Relaxed structures from a DFT study of Ge on In's site at the In core of the 90° Shockley partial in InP (F-43m)

They can include metastable forms and reference structures, such as a clean host or a free molecule. Learned potentials proposed many of the starting structures, and made any amorphous part.

The defect in the dipole's cell (GeIn287P288, net moment 1 μB), relaxed in r2SCAN:
576
Lattice="20.4103 -20.5032 0.021 22.9027 20.5032 -0.0398 0 0 16.707" pbc="T T T"
P 21.213 -17.525 0.018
In 23.598 -16.652 0.029
P 16.275 -14.097 0.022
P 23.505 -14.098 0.009
In 18.691 -13.242 0.021
P 11.416 -10.673 0.033
P 18.671 -10.68 0.011
In 13.841 -9.806 0.007
In 21.084 -9.824 0.007
P 21.134 -7.264 0.001
In 30.684 -6.459 0.01
In 8.946 -6.361 0.019
P 37.67 -3.9 0.017
P 8.844 -3.795 0.012
In 3.969 -2.978 0.02
In 1.139 0.427 0.003
In 8.176 0.434 0.021
P 36.871 2.93 0.008
P 7.924 2.994 -0.002
In 39.278 3.841 -0.007
In 17.369 3.903 -0.015
P 17.435 6.445 -0.004
P 24.598 6.42 -0.012
P 31.882 6.357 0.037
In 34.309 7.24 0.008
In 19.828 7.288 -0.012
In 27.021 7.264 -0.005
P 19.838 9.839 -0.002
P 27.053 9.828 -0.006
In 15.041 10.637 0.023
In 22.235 10.698 -0.012
In 29.472 10.683 0.01
P 22.185 13.254 -0.014
P 29.44 13.251 -0.007
In 17.377 14.058 0.001
In 24.588 14.108 -0.016
P 24.464 16.665 -0.03
In 19.621 17.504 -0.016
P 3.585 -0.432 0.05
In 31.877 3.772 0.099
P 14.999 13.181 0.076
In 33.114 -3.064 0.229
In 14.551 0.587 0.184
P 33.822 -0.65 0.767
In 12.051 0.599 1.421
P 12.748 -3.717 1.924
P 35.973 -0.535 1.896
In 12.669 -6.3 2.031
P 30.002 -0.502 1.996
P 22.941 -0.429 2.047
In 25.388 0.441 1.976
P 11.419 3.032 2.007
In 13.782 3.943 2.042
In 9.065 7.285 2.03
P 17.621 -17.514 2.109
In 20.024 -16.654 2.111
P 19.912 -14.098 2.102
P 27.082 -14.058 2.073
In 15.024 -13.275 2.113
In 22.314 -13.241 2.1
P 15.034 -10.691 2.102
P 22.283 -10.686 2.091
P 29.451 -10.681 2.071
In 31.863 -9.893 2.08
In 10.211 -9.762 2.121
In 17.46 -9.827 2.101
In 24.685 -9.832 2.084
P 31.85 -7.36 2.08
P 17.516 -7.259 2.101
P 24.717 -7.277 2.08
P 10.226 -7.169 2.107
In 19.943 -6.405 2.091
In 27.115 -6.428 2.075
P 27.213 -3.872 2.065
P 5.223 -3.818 2.119
P 20.097 -3.845 2.092
In 22.524 -2.971 2.073
In 29.61 -3.044 2.073
In 36.507 -3.027 2.115
In 15.278 -2.931 2.052
P 15.899 -0.443 2.108
In 4.784 0.437 2.145
In 18.273 0.429 2.097
In 40.873 0.437 2.063
P 4.381 2.979 2.086
P 18.5 2.985 2.072
P 25.707 2.99 2.052
In 35.558 3.693 2.109
In 28.168 3.816 2.059
In 6.736 3.904 2.062
In 20.895 3.857 2.072
P 35.506 6.305 2.084
P 21 6.414 2.077
P 28.243 6.388 2.076
P 13.84 6.474 2.075
In 30.678 7.234 2.13
In 16.245 7.27 2.086
In 23.403 7.281 2.077
P 16.244 9.813 2.106
P 23.434 9.841 2.079
P 30.704 9.82 2.098
In 18.633 10.676 2.087
In 25.845 10.697 2.081
P 18.582 13.226 2.089
P 25.81 13.259 2.077
In 20.969 14.093 2.077
In 28.225 14.123 2.086
P 20.842 16.645 2.064
In 23.227 17.512 2.06
P 22.882 20.061 2.051
In 34.225 -6.501 2.206
In 7.642 -2.92 2.152
P 7.237 -0.377 2.237
P 33.037 2.865 2.233
P 34.165 -3.971 2.348
In 32.341 0.379 2.558
P 12.302 -0.418 3.821
In 28.815 0.426 4.033
In 37.221 0.414 3.993
P 30.646 -4.068 4.143
In 11.637 -2.884 4.085
P 26.428 -0.441 4.125
P 39.701 -0.434 4.141
P 14.92 2.972 4.11
In 10.261 3.936 4.11
In 24.503 3.856 4.143
P 10.259 6.476 4.115
P 21.224 -17.521 4.2
In 23.616 -16.658 4.2
P 16.284 -14.1 4.194
P 23.506 -14.105 4.188
In 18.699 -13.245 4.19
In 25.898 -13.249 4.181
P 11.415 -10.675 4.202
P 18.679 -10.685 4.183
P 25.856 -10.7 4.175
In 28.253 -9.869 4.162
In 13.83 -9.77 4.177
In 21.091 -9.83 4.18
P 21.139 -7.272 4.174
P 28.25 -7.33 4.165
P 13.857 -7.182 4.153
In 30.663 -6.587 4.171
In 16.308 -6.367 4.182
In 23.547 -6.41 4.169
In 9.025 -6.237 4.202
P 23.683 -3.853 4.161
P 37.711 -3.879 4.192
P 16.427 -3.802 4.184
P 9.061 -3.626 4.211
In 3.939 -2.994 4.198
In 18.896 -2.965 4.171
In 26.088 -2.989 4.153
P 3.558 -0.448 4.192
P 19.353 -0.433 4.224
In 1.148 0.432 4.172
In 14.7 0.402 4.178
In 21.785 0.438 4.163
P 29.355 2.945 4.174
P 22.082 2.989 4.154
P 36.872 2.966 4.184
P 7.87 3.097 4.157
In 17.31 3.836 4.153
In 39.291 3.84 4.156
P 31.879 6.342 4.24
P 17.407 6.393 4.171
P 24.613 6.42 4.157
In 34.308 7.234 4.17
In 12.656 7.293 4.162
In 19.802 7.257 4.165
In 27.034 7.278 4.159
P 12.645 9.829 4.166
P 19.825 9.812 4.17
P 27.078 9.849 4.164
In 15.052 10.632 4.199
In 22.221 10.681 4.168
In 29.5 10.73 4.177
P 15.028 13.169 4.245
P 22.173 13.237 4.166
P 29.507 13.314 4.166
In 17.393 14.074 4.181
In 24.574 14.093 4.164
P 24.441 16.648 4.154
In 19.66 17.53 4.155
In 31.86 3.752 4.315
In 32.94 -3.118 4.435
In 8.346 0.579 4.398
P 32.264 -0.629 5.073
In 10.841 0.586 5.633
P 30.189 -0.633 5.922
P 36.18 -0.478 6.14
P 27.198 -3.896 6.249
P 20.1 -3.847 6.249
In 29.596 -3.125 6.218
In 22.524 -2.978 6.249
In 40.903 0.44 6.214
In 25.339 0.461 6.235
P 11.432 3.031 6.168
P 18.48 2.979 6.245
P 25.684 3.005 6.244
In 20.888 3.844 6.239
In 13.822 3.861 6.212
In 28.128 3.857 6.232
P 13.837 6.414 6.23
In 9.068 7.282 6.212
In 23.402 7.269 6.245
P 25.803 13.243 6.25
In 28.215 14.104 6.247
P 20.851 16.649 6.247
In 23.237 17.521 6.25
P 22.926 20.075 6.248
P 17.613 -17.515 6.291
In 20.021 -16.657 6.289
P 19.908 -14.099 6.283
P 27.086 -14.069 6.282
In 15.069 -13.223 6.277
In 22.313 -13.246 6.278
P 15.051 -10.654 6.262
P 22.281 -10.689 6.272
P 29.453 -10.678 6.253
In 31.858 -9.868 6.277
In 10.213 -9.763 6.289
In 17.477 -9.815 6.267
In 24.683 -9.837 6.267
P 17.527 -7.254 6.256
P 24.712 -7.283 6.262
P 31.85 -7.331 6.284
P 10.226 -7.17 6.29
In 34.242 -6.511 6.349
In 19.951 -6.403 6.259
In 27.113 -6.449 6.256
In 12.668 -6.301 6.264
P 5.206 -3.844 6.276
P 12.739 -3.715 6.264
In 36.52 -3.024 6.269
In 7.613 -2.92 6.285
In 15.246 -2.915 6.295
P 22.932 -0.437 6.255
In 4.633 0.428 6.319
In 18.113 0.435 6.295
P 4.378 2.983 6.273
In 35.65 3.845 6.285
In 6.748 3.887 6.268
P 20.997 6.405 6.251
P 28.23 6.418 6.257
P 35.554 6.41 6.265
In 16.232 7.254 6.26
In 30.665 7.262 6.301
P 16.242 9.801 6.285
P 23.432 9.829 6.254
P 30.699 9.841 6.273
In 18.634 10.661 6.259
In 25.843 10.682 6.253
P 18.593 13.21 6.26
In 20.976 14.095 6.257
P 34.199 -3.969 6.449
P 7.002 -0.429 6.379
P 15.649 -0.377 6.4
P 33.228 2.934 6.416
In 33.876 0.45 6.768
P 10.576 -0.448 8.01
P 26.628 -0.431 8.241
In 29.121 0.435 8.152
In 37.368 0.4 8.196
In 28.279 -9.822 8.34
P 28.306 -7.27 8.346
P 13.892 -7.229 8.328
In 16.333 -6.398 8.349
In 23.547 -6.4 8.347
P 30.788 -3.869 8.343
P 16.483 -3.843 8.338
P 23.693 -3.84 8.338
In 18.928 -2.984 8.344
In 26.101 -2.96 8.325
In 11.277 -2.915 8.262
P 39.763 -0.45 8.311
P 19.34 -0.448 8.343
In 21.749 0.444 8.324
P 7.941 2.984 8.335
P 22.064 2.992 8.335
P 29.39 2.977 8.295
P 15.002 3.108 8.325
In 10.297 3.908 8.26
In 17.379 3.907 8.339
In 24.484 3.867 8.331
In 39.291 3.853 8.343
P 10.258 6.448 8.293
P 17.44 6.448 8.349
P 24.596 6.423 8.342
In 12.661 7.257 8.315
In 19.832 7.29 8.342
In 27.018 7.268 8.349
P 12.65 9.794 8.328
P 27.052 9.831 8.349
In 22.238 10.696 8.345
P 22.189 13.253 8.347
P 29.441 13.254 8.346
In 17.393 14.037 8.346
In 24.593 14.107 8.342
P 24.473 16.664 8.338
In 19.642 17.497 8.336
P 21.223 -17.52 8.382
In 23.61 -16.651 8.373
P 16.277 -14.089 8.373
P 23.514 -14.095 8.369
In 18.695 -13.237 8.369
In 25.904 -13.225 8.367
P 11.414 -10.665 8.382
P 18.673 -10.675 8.362
P 25.88 -10.673 8.358
In 13.84 -9.802 8.357
In 21.087 -9.82 8.357
P 21.136 -7.261 8.352
In 8.948 -6.357 8.384
In 30.708 -6.433 8.363
P 37.694 -3.921 8.352
P 8.851 -3.793 8.396
In 3.978 -2.975 8.378
In 1.159 0.433 8.408
In 8.22 0.423 8.448
P 36.881 2.937 8.362
In 31.873 3.775 8.445
P 31.881 6.36 8.387
In 34.304 7.251 8.354
P 19.84 9.84 8.352
In 15.044 10.635 8.373
In 29.472 10.687 8.364
P 15.007 13.181 8.424
P 3.593 -0.432 8.47
In 14.561 0.596 8.536
In 33.195 -3.084 8.61
P 33.94 -0.614 9.223
In 12.062 0.606 9.765
P 35.996 -0.623 10.117
P 12.761 -3.724 10.28
P 30.027 -0.498 10.319
In 25.38 0.446 10.327
P 11.426 3.037 10.345
P 27.096 -14.106 10.447
In 22.309 -13.235 10.449
P 22.283 -10.68 10.443
P 29.447 -10.689 10.425
In 31.859 -9.905 10.432
In 24.684 -9.825 10.44
P 31.844 -7.37 10.434
P 24.72 -7.271 10.433
In 19.942 -6.405 10.442
In 27.12 -6.424 10.427
In 12.677 -6.306 10.388
P 27.223 -3.866 10.412
P 20.095 -3.844 10.442
In 22.521 -2.969 10.422
In 29.621 -3.04 10.422
In 15.288 -2.938 10.407
P 22.936 -0.427 10.4
In 40.844 0.446 10.426
P 4.383 2.985 10.447
P 18.498 2.984 10.43
P 25.704 2.993 10.404
In 35.54 3.713 10.441
In 6.755 3.847 10.404
In 28.163 3.822 10.412
In 13.789 3.949 10.387
In 20.895 3.859 10.43
P 35.503 6.316 10.431
P 21.001 6.416 10.434
P 28.24 6.392 10.429
P 13.839 6.477 10.425
In 9.065 7.277 10.375
In 16.246 7.269 10.438
In 23.405 7.285 10.434
P 23.44 9.846 10.437
In 18.634 10.671 10.443
In 25.852 10.707 10.437
P 18.582 13.222 10.449
P 25.826 13.273 10.435
In 20.97 14.089 10.436
In 28.242 14.146 10.438
P 20.838 16.644 10.429
In 23.225 17.511 10.42
P 22.846 20.058 10.421
P 17.622 -17.507 10.465
In 20.027 -16.645 10.465
P 19.907 -14.091 10.456
In 15.024 -13.27 10.462
P 15.033 -10.688 10.452
In 10.214 -9.767 10.476
In 17.459 -9.827 10.452
P 17.516 -7.259 10.451
P 10.235 -7.177 10.462
P 5.254 -3.784 10.48
In 36.514 -3.135 10.457
In 7.683 -2.892 10.549
P 15.879 -0.444 10.479
In 18.259 0.427 10.463
In 4.808 0.454 10.547
In 30.675 7.239 10.479
P 16.244 9.811 10.458
P 30.704 9.825 10.451
In 34.226 -6.542 10.561
P 33.026 2.882 10.585
P 34.165 -4.008 10.733
P 7.321 -0.304 10.77
In 32.338 0.405 10.949
P 12.247 -0.417 12.171
In 11.658 -2.903 12.439
P 39.561 -0.438 12.441
In 28.822 0.422 12.363
In 37.069 0.415 12.396
In 10.26 3.911 12.437
In 23.608 -16.641 12.55
P 16.269 -14.107 12.545
P 23.497 -14.094 12.54
In 25.895 -13.256 12.528
In 18.687 -13.249 12.543
P 18.672 -10.688 12.536
P 25.853 -10.708 12.526
In 28.249 -9.876 12.516
In 13.832 -9.775 12.533
In 21.084 -9.831 12.531
P 21.136 -7.273 12.525
P 28.245 -7.337 12.517
P 13.863 -7.188 12.508
In 30.659 -6.599 12.527
In 16.314 -6.372 12.537
In 23.542 -6.407 12.518
P 30.634 -4.079 12.494
P 23.68 -3.851 12.508
P 16.435 -3.807 12.54
In 18.902 -2.968 12.526
In 26.085 -2.988 12.496
P 3.525 -0.449 12.543
P 26.433 -0.441 12.465
In 1.116 0.438 12.528
In 14.668 0.407 12.541
In 21.786 0.438 12.52
P 29.352 2.943 12.521
P 7.879 2.959 12.536
P 14.91 2.972 12.463
P 22.082 2.99 12.511
P 36.843 2.966 12.515
In 17.307 3.833 12.51
In 39.278 3.833 12.503
In 24.504 3.857 12.499
P 10.238 6.447 12.466
P 17.402 6.39 12.526
P 24.614 6.421 12.513
In 34.307 7.23 12.527
In 12.642 7.268 12.514
In 19.799 7.256 12.522
In 27.036 7.28 12.516
P 12.633 9.806 12.519
P 19.824 9.812 12.529
P 27.08 9.852 12.52
In 22.221 10.681 12.525
In 29.501 10.732 12.532
P 22.175 13.239 12.524
P 29.511 13.319 12.521
In 17.384 14.052 12.543
In 24.577 14.095 12.519
P 24.443 16.651 12.512
In 19.627 17.525 12.504
P 21.221 -17.515 12.553
P 11.419 -10.682 12.556
In 9.036 -6.264 12.559
P 37.688 -3.897 12.57
P 9.097 -3.651 12.569
In 3.94 -2.989 12.552
P 19.354 -0.435 12.581
P 31.874 6.354 12.589
In 15.043 10.608 12.555
P 15.02 13.144 12.605
In 31.848 3.772 12.669
In 32.923 -3.13 12.808
Ge 8.345 0.631 12.773
P 32.229 -0.641 13.398
In 10.867 0.591 14.007
P 30.164 -0.649 14.263
P 36.093 -0.483 14.54
P 7.057 -0.339 14.528
In 40.799 0.429 14.542
P 11.395 3.035 14.523
P 17.593 -17.518 14.635
In 20.005 -16.662 14.639
P 19.894 -14.104 14.635
P 27.088 -14.095 14.617
In 15.064 -13.231 14.637
In 22.298 -13.247 14.632
P 15.05 -10.661 14.618
P 22.271 -10.691 14.624
P 29.447 -10.692 14.605
In 31.852 -9.884 14.631
In 10.218 -9.777 14.646
In 17.475 -9.82 14.624
In 24.671 -9.837 14.612
P 17.529 -7.259 14.612
P 24.701 -7.284 14.61
P 31.838 -7.35 14.639
P 10.235 -7.185 14.646
In 27.103 -6.457 14.608
In 19.952 -6.406 14.614
In 12.676 -6.311 14.62
P 20.104 -3.851 14.604
P 27.175 -3.904 14.596
P 5.231 -3.809 14.628
P 12.752 -3.721 14.619
In 29.572 -3.143 14.568
In 22.528 -2.979 14.602
In 36.48 -3.025 14.642
In 7.645 -2.894 14.592
P 22.945 -0.44 14.605
In 18.11 0.433 14.649
In 4.632 0.457 14.624
In 25.354 0.457 14.586
P 4.366 3.001 14.621
P 18.477 2.978 14.601
P 25.687 3.002 14.597
In 13.813 3.844 14.567
In 20.887 3.844 14.595
In 28.132 3.849 14.588
In 35.628 3.828 14.647
In 6.744 3.863 14.638
P 13.822 6.399 14.587
P 20.998 6.405 14.606
P 28.232 6.412 14.611
P 35.551 6.396 14.618
In 16.221 7.243 14.616
In 9.065 7.27 14.57
In 23.404 7.272 14.6
P 16.234 9.791 14.643
P 23.438 9.834 14.608
P 30.7 9.839 14.627
In 18.626 10.659 14.617
In 25.85 10.692 14.608
P 18.582 13.21 14.625
P 25.817 13.257 14.603
In 20.964 14.099 14.608
In 28.231 14.126 14.604
P 20.829 16.657 14.596
In 23.216 17.524 14.595
P 22.845 20.073 14.571
In 34.229 -6.527 14.705
In 15.259 -2.918 14.651
In 30.665 7.261 14.659
P 34.17 -3.994 14.811
P 15.641 -0.378 14.751
P 33.203 2.942 14.756
In 33.745 0.442 15.145
P 10.539 -0.452 16.342
In 29.137 0.423 16.515
In 11.273 -2.927 16.602
P 26.638 -0.437 16.596
In 37.303 0.373 16.632
In 10.281 3.907 16.641
In 25.893 -13.223 16.697
P 25.868 -10.675 16.697
In 28.269 -9.836 16.693
P 28.285 -7.288 16.697
P 13.894 -7.233 16.687
In 16.335 -6.4 16.705
In 23.545 -6.403 16.702
P 30.734 -3.908 16.693
P 16.486 -3.845 16.697
P 23.691 -3.843 16.694
In 18.932 -2.986 16.699
In 26.099 -2.963 16.683
P 19.353 -0.451 16.687
P 39.726 -0.447 16.672
In 21.761 0.44 16.673
P 22.068 2.989 16.687
P 29.395 2.969 16.651
P 14.99 3.101 16.681
In 24.488 3.863 16.684
P 10.254 6.445 16.652
In 12.658 7.253 16.676
P 12.648 9.79 16.684
